Calculated properties

DFT-r2SCAN run on Au interstitial in a-Ti42C17N41, relaxation started from the biggest holes in the network, averaged over sites (remark: this method missed its lab check; a learned potential made the glass; other atoms move most in some hops; single hops understate the barrier to diffusion) finished: lowest single-hop migration barrier = 1.09 eV, solution energy at the easiest hop's saddle against bulk Au = 2.44 eV
RPBE on r²SCAN geometries run on Mg interstitial in a-W2C, relaxation started from the biggest holes in the network, averaged over sites (remark: the same calculation in r2SCAN missed its lab check; a learned potential made the glass; single hops understate the barrier to diffusion) finished: lowest single-hop migration barrier = 2.78 eV, solution energy at the easiest hop's saddle against bulk Mg = 3.72 eV
DFT-r2SCAN run on Li interstitial in a-WN, relaxation started from the biggest holes in the network, averaged over sites (remark: this method missed its lab check; a learned potential made the glass; single hops understate the barrier to diffusion) finished: lowest single-hop migration barrier = 1.56 eV, solution energy at the easiest hop's saddle against bulk Li = 0.32 eV
RPBE on r²SCAN geometries run on Mo interstitial in a-Mo2C, relaxation started from the biggest holes in the network, averaged over sites (remark: the same calculation in r2SCAN missed its lab check; a learned potential made the glass; other atoms move most in some hops; single hops understate the barrier to diffusion) finished: lowest single-hop migration barrier = 2.45 eV, solution energy at the easiest hop's saddle against bulk Mo = 3.35 eV
RPBE on r²SCAN geometries run on Mg interstitial in a-TaC, relaxation started from the biggest holes in the network, averaged over sites (remark: the same calculation in r2SCAN missed its lab check; a learned potential made the glass; the glass settled further at some sites; other atoms move most in some hops; single hops understate the barrier to diffusion) finished: lowest single-hop migration barrier = 1.81 eV, solution energy at the easiest hop's saddle against bulk Mg = 1.32 eV
DFT-r2SCAN run on P interstitial in a-Ti37Al27C36, relaxation started from the biggest holes in the network, averaged over sites (remark: this method missed its lab check; a learned potential made the glass; single hops understate the barrier to diffusion) finished: lowest single-hop migration barrier = 1.08 eV, solution energy at the easiest hop's saddle against bulk P = 0.52 eV
DFT-r2SCAN run on Li interstitial in a-Ta50Si20N30, relaxation started from the biggest holes in the network, averaged over sites (remark: this method missed its lab check; a learned potential made the glass; single hops understate the barrier to diffusion) finished: lowest single-hop migration barrier = 1.09 eV, solution energy at the easiest hop's saddle against bulk Li = 1.05 eV
RPBE on r²SCAN geometries run on Ru interstitial in a-ZrB2, relaxation started from the biggest holes in the network, averaged over sites (remark: the same calculation in r2SCAN missed its lab check; a learned potential made the glass; some hops end in hardly any well; single hops understate the barrier to diffusion) finished: lowest single-hop migration barrier = 1.80 eV, solution energy at the easiest hop's saddle against bulk Ru = 1.55 eV
PBEsol on r²SCAN geometries run on an extra Mo atom in amorphous Ti42Si8N50, relaxed from the largest voids, mean over sites (remark: the same calculation in r2SCAN missed its lab check; a learned potential made the glass; other atoms move most in some hops; single hops understate the barrier to diffusion) finished: lowest single-hop migration barrier = 1.34 eV, solution energy at the easiest hop's saddle against bulk Mo = 1.75 eV
DFT-r2SCAN run on Nb interstitial in a-Ta4N5, relaxation started from the biggest holes in the network, averaged over sites (remark: this method missed its lab check; a learned potential made the glass; single hops understate the barrier to diffusion) finished: lowest single-hop migration barrier = 1.99 eV, solution energy at the easiest hop's saddle against bulk Nb = 1.69 eV
PBEsol on r²SCAN geometries run on Ru interstitial in a-W2C, relaxation started from the biggest holes in the network, averaged over sites (remark: the same calculation in r2SCAN missed its lab check; a learned potential made the glass; the glass settled further at some sites; single hops understate the barrier to diffusion) finished: lowest single-hop migration barrier = 2.02 eV, solution energy at the easiest hop's saddle against bulk Ru = 2.50 eV
DFT-r2SCAN run on an extra W atom in amorphous Ti35Al15N50, relaxed from the largest voids, mean over sites (remark: this method missed its lab check; a learned potential made the glass; other atoms move most in some hops; single hops understate the barrier to diffusion) finished: lowest single-hop migration barrier = 2.18 eV, solution energy at the easiest hop's saddle against bulk W = 4.15 eV
DFT-r2SCAN run on Mg interstitial in a-Ti42C17N41, relaxation started from the biggest holes in the network, averaged over sites (remark: this method missed its lab check; a learned potential made the glass; single hops understate the barrier to diffusion) finished: lowest single-hop migration barrier = 0.90 eV, solution energy at the easiest hop's saddle against bulk Mg = 0.12 eV
PBEsol on r²SCAN geometries run on an extra W atom in amorphous W36Si14N50, relaxed from the largest voids, mean over sites (remark: the same calculation in r2SCAN missed its lab check; a learned potential made the glass; the glass settled further at some sites; other atoms move most in some hops; single hops understate the barrier to diffusion) finished: lowest single-hop migration barrier = 1.87 eV, solution energy at the easiest hop's saddle against bulk W = 2.04 eV
RPBE on r²SCAN geometries run on Ru interstitial in a-Ru72B28, relaxation started from the biggest holes in the network, averaged over sites (remark: the same calculation in r2SCAN missed its lab check; a learned potential made the glass; other atoms move most in some hops; a lower path may be missing; single hops understate the barrier to diffusion) finished: lowest single-hop migration barrier = 1.71 eV
PBEsol on r²SCAN geometries run on Na interstitial in a-Ru37Ta37N26, relaxation started from the biggest holes in the network, averaged over sites (remark: the same calculation in r2SCAN missed its lab check; a learned potential made the glass; single hops understate the barrier to diffusion) finished: lowest single-hop migration barrier = 2.33 eV, solution energy at the easiest hop's saddle against bulk Na = 3.78 eV
DFT-r2SCAN run on Al interstitial in a-Ti47N33O20, relaxation started from the biggest holes in the network, averaged over sites (remark: this method missed its lab check; a learned potential made the glass; single hops understate the barrier to diffusion) finished: lowest single-hop migration barrier = 1.20 eV, solution energy at the easiest hop's saddle against bulk Al = 1.24 eV
RPBE on r²SCAN geometries run on W interstitial in a-W2C, relaxation started from the biggest holes in the network, averaged over sites (remark: the same calculation in r2SCAN missed its lab check; a learned potential made the glass; the glass settled further at some sites; a lower path may be missing; some hops don't start from their lowest state; single hops understate the barrier to diffusion) finished: lowest single-hop migration barrier = 1.80 eV, solution energy at the easiest hop's saddle against bulk W = 2.90 eV
DFT-r2SCAN run on Ge interstitial in a-Ta2N, relaxation started from the biggest holes in the network, averaged over sites (remark: this method missed its lab check; a learned potential made the glass; the glass settled further at some sites; other atoms move most in some hops; single hops understate the barrier to diffusion) finished: lowest single-hop migration barrier = 2.37 eV, solution energy at the easiest hop's saddle against bulk Ge = 2.02 eV
DFT-r2SCAN run on an extra Mo atom in amorphous TaN, relaxed from the largest voids, mean over sites (remark: this method missed its lab check; a learned potential made the glass; the glass settled further at some sites; single hops understate the barrier to diffusion) finished: lowest single-hop migration barrier = 1.87 eV, solution energy at the easiest hop's saddle against bulk Mo = 2.82 eV
RPBE on r²SCAN geometries run on an extra Si atom in amorphous W2C, relaxed from the largest voids, mean over sites (remark: the same calculation in r2SCAN missed its lab check; a learned potential made the glass; the glass settled further at some sites; other atoms move most in some hops; single hops understate the barrier to diffusion) finished: lowest single-hop migration barrier = 1.70 eV, solution energy at the easiest hop's saddle against bulk Si = 2.06 eV
RPBE on r²SCAN geometries run on an extra Cu atom in amorphous Ti42C17N41, relaxed from the largest voids, mean over sites (remark: the same calculation in r2SCAN missed its lab check; a learned potential made the glass; single hops understate the barrier to diffusion) finished: lowest single-hop migration barrier = 0.76 eV, solution energy at the easiest hop's saddle against bulk Cu = 1.58 eV
PBEsol on r²SCAN geometries run on an extra Na atom in amorphous WN, relaxed from the largest voids, mean over sites (remark: the same calculation in r2SCAN missed its lab check; a learned potential made the glass; other atoms move most in some hops; single hops understate the barrier to diffusion) finished: lowest single-hop migration barrier = 2.61 eV, solution energy at the easiest hop's saddle against bulk Na = 2.27 eV
RPBE on r²SCAN geometries run on W interstitial in a-Ta50C25N25, relaxation started from the biggest holes in the network, averaged over sites (remark: the same calculation in r2SCAN missed its lab check; a learned potential made the glass; the glass settled further at some sites; single hops understate the barrier to diffusion) finished: lowest single-hop migration barrier = 2.22 eV, solution energy at the easiest hop's saddle against bulk W = 3.02 eV
RPBE on r²SCAN geometries run on B interstitial in a-Ta36Si14N50, relaxation started from the biggest holes in the network, averaged over sites (remark: the same calculation in r2SCAN missed its lab check; a learned potential made the glass; the glass settled further at some sites; single hops understate the barrier to diffusion) finished: lowest single-hop migration barrier = 1.36 eV, solution energy at the easiest hop's saddle against bulk B = 1.40 eV
DFT-r2SCAN run on V interstitial in a-Ti42C17N41, relaxation started from the biggest holes in the network, averaged over sites (remark: this method missed its lab check; a learned potential made the glass; single hops understate the barrier to diffusion) finished: lowest single-hop migration barrier = 1.05 eV, solution energy at the easiest hop's saddle against bulk V = 0.25 eV
RPBE on r²SCAN geometries run on Ru interstitial in a-Ni50Zr50, relaxation started from the biggest holes in the network, averaged over sites (remark: the same calculation in r2SCAN missed its lab check; a learned potential made the glass; other atoms move most in some hops; some hops don't start from their lowest state; single hops understate the barrier to diffusion) finished: lowest single-hop migration barrier = 0.77 eV
DFT-r2SCAN run on Mg interstitial in a-Ta50N32O18, relaxation started from the biggest holes in the network, averaged over sites (remark: this method missed its lab check; a learned potential made the glass; some hops don't start from their lowest state; a lower path may be missing; the glass settled further at some sites; single hops understate the barrier to diffusion) finished: lowest single-hop migration barrier = 1.43 eV, solution energy at the easiest hop's saddle against bulk Mg = 0.09 eV
PBEsol on r²SCAN geometries run on an extra Pd atom in amorphous W2N, relaxed from the largest voids, mean over sites (remark: the same calculation in r2SCAN missed its lab check; a learned potential made the glass; single hops understate the barrier to diffusion) finished: lowest single-hop migration barrier = 1.92 eV, solution energy at the easiest hop's saddle against bulk Pd = 2.03 eV
DFT-r2SCAN run on an extra Ir atom in amorphous Ni50Ta50, relaxed from the largest voids, mean over sites (remark: this method missed its lab check; a learned potential made the glass; single hops understate the barrier to diffusion) finished: lowest single-hop migration barrier = 1.70 eV
PBEsol on r²SCAN geometries run on Ag interstitial in a-Ta75Si25, relaxation started from the biggest holes in the network, averaged over sites (remark: the same calculation in r2SCAN missed its lab check; a learned potential made the glass; some hops end in hardly any well; some hops don't start from their lowest state; single hops understate the barrier to diffusion) finished: lowest single-hop migration barrier = 1.03 eV, solution energy at the easiest hop's saddle against bulk Ag = 3.19 eV
RPBE on r²SCAN geometries run on Ir interstitial in a-Cu50Ta50, relaxation started from the biggest holes in the network, averaged over sites (remark: the same calculation in r2SCAN missed its lab check; a learned potential made the glass; other atoms move most in some hops; single hops understate the barrier to diffusion) finished: lowest single-hop migration barrier = 1.39 eV